CsCeMnSe3 (space group Cmcm); r2SCAN+rVV10; c-axis electron effective mass 2.8 m_0
CdNiF5 (space group C2/c); r2SCAN+U; electron effective mass along b 1.1 m_0; [101]-direction electron mass 1.4 m_0; electron m* at 10° relative to [10−1] 4.1 m_0
LiY2PtO6 (space group P21/c); r2SCAN; electron effective mass along b 2.6 m_0; conduction-band effective mass at 11° from the normal to the (001) plane 3.1 m_0; electron m* at 11° relative to the a axis 6.6 m_0
RbNpSeS (space group R3m); r2SCAN+rVV10; m_n* parallel to the (001) plane 0.50 m_0; c-axis electron effective mass 1.2 m_0
Mg2TaWO6 (space group R3); r2SCAN+U; m_n* parallel to the (001) plane 6.1 m_0; c-axis electron effective mass 8.8 m_0
Ba3Co2O8 (space group R-3m); r2SCAN+U; m_n* parallel to the (001) plane 2.2 m_0; c-axis electron effective mass 5.4 m_0
KLaO2 (space group P63/mmc); r2SCAN; m_n* parallel to the (001) plane 1.2 m_0; c-axis electron effective mass 0.79 m_0
BaMoO3(SeO3) (space group P21/c); r2SCAN; electron effective mass along b 2.1 m_0; electron effective mass m* along a direction tilted 35° from the reciprocal axis a* 3.9 m_0; m_e* at 35° from c 6.8 m_0
C5H7Cl2N5O (space group Pnma); r2SCAN+rVV10; electron effective mass m_e* along the a direction 1.4 m_0; electron effective mass along b 6.4 m_0; c-axis electron effective mass 16 m_0
SrMgSi2O6 (space group C2/c); r2SCAN; m_e* at 4° from c 0.47 m_0; electron effective mass along b 0.49 m_0; electron effective mass m* along a direction tilted 4° from the reciprocal axis a* 0.51 m_0
Pb7Cl2F12 (space group P-6); r2SCAN; m_n* parallel to the (001) plane 3.0 m_0; c-axis electron effective mass 0.87 m_0
LaNb3O9 (space group C2/m); r2SCAN; electron effective mass along b 0.40 m_0; electron effective mass m_e* along the a direction 0.42 m_0; effective mass of electrons along the ab-plane normal 7.2 m_0
C2H3Cl3 (space group Pnma); r2SCAN+rVV10; c-axis electron effective mass 1.2 m_0; electron effective mass along b 1.4 m_0; electron effective mass m_e* along the a direction 2.8 m_0
Bi2Mo2O7(TeO3)2 (space group P-1); r2SCAN; electron m* at 4° relative to [1−11] 4.3 m_0; electron m* at 11° relative to [1−1−1] 7.3 m_0; electron m* at 13° relative to [110] 11 m_0
LiSrNiF6 (space group P-31c); r2SCAN+U; m_n* parallel to the (001) plane 41 m_0
Eu2SiO4(CO3) (space group P-1); r2SCAN; electron m* at 15° relative to the a axis 19 m_0; m_e* at 9° from b 42 m_0
KLi3PbO4 (space group P-1); r2SCAN; electron m* at 21° relative to [1−10] 0.48 m_0; electron m* at 17° relative to [01−1] 0.57 m_0; electron m* at 14° relative to [111] 0.61 m_0
RbMg4AsP2 (space group P4/mmm); r2SCAN+rVV10; m_n* parallel to the (001) plane 0.34 m_0; c-axis electron effective mass 0.52 m_0
Ba3Se2Br2 (space group C2/m); r2SCAN+rVV10; electron effective mass along b 0.38 m_0; electron m* at 7° relative to the a axis 0.61 m_0; conduction-band effective mass at 7° from the normal to the (001) plane 5.2 m_0
Na6ZnO4 (space group P63mc); r2SCAN; m_n* parallel to the (001) plane 0.34 m_0; c-axis electron effective mass 0.38 m_0
Sr12Al14O33 (space group I-4); r2SCAN; m_n* parallel to the (001) plane 0.52 m_0; c-axis electron effective mass 0.54 m_0
RbCuMgCl6 (space group C2); r2SCAN+rVV10; electron effective mass along b 1.3 m_0; electron m* at 3° relative to [101] 13 m_0; electron m* at 7° relative to [10−1] 44 m_0
Na3LiSn2O6 (space group C2/m); r2SCAN; electron effective mass m_e* along the a direction 0.35 m_0; electron effective mass along b 0.36 m_0; effective mass of electrons along the ab-plane normal 0.42 m_0
C10H15NO2S (space group P21); r2SCAN+rVV10; electron effective mass m_e* along the a direction 3.9 m_0; electron effective mass along b 6.7 m_0